Simulation summary

| crystal | space group | functional | result |
|---|---|---|---|
| HfSeS | P-3m1 | vdW-DF-C09 | volume 23 Å³ per atom |
| orthorhombic Al3PN2 | Cmc21 | DFT-PBE | mean electron effective mass 0.39 electron masses |